Simulation summary

Ni$_2$PdIrSi$_4$ (space group Pm, no. 6) / PBEsol / mean atomic volume 13.2 Å³/atom
Ni$_3$PtGeSi$_3$ (space group Pm, no. 6), ε$_{biax}$ = +1% in the (001) plane / PBEsol / mean atomic volume 13.1 Å³/atom
TlSrHg2 (space group Fm-3m), on the lattice of NaSrHg2 / r2SCAN / calculated E$_g$ 0.00 eV
Zn$_3$Ag$_3$Au$_2$ (space group P4mm, no. 99), in the unit cell of Au$_2$Ag$_3$Cu$_3$ / PBEsol / average nearest-neighbour interatomic distance 2.672 Å / Zn-site bond length averaged over the 12 nearest neighbours 2.722 Å